HSE gives Tc substituting for Si (TcSi) in 4H-SiC [P6₃mc] (4H polytype, charge 0, spin 1/2, on the quasi-cubic site of Si, about C1 symmetry, nucleus: Si with 4 C at 1.88 to 1.90 Å, 3.04 Å from the atom with the most spin) (remark: the isotropic part lacks core polarization) a ²⁹Si isotropic hyperfine coupling constant of -19.6 MHz and a b(²⁹Si) (A∥ = a + 2b) of -1.75 MHz.
r²SCAN on HSE06 geometries gives a Ga–Co defect pair (Ga_Si–Coᵢ) in diamond cubic Si [Fd3̄m] (charge 0, spin 1, about C3v symmetry, nucleus: Si with 4 Si at 2.35 to 2.36 Å, 4.55 Å from the atom with the most spin, mean of 3 alike) (remark: the isotropic part lacks core polarization) a ²⁹Si isotropic hyperfine coupling constant of -4.23 MHz and a b(²⁹Si) (A∥ = a + 2b) of -0.61 MHz.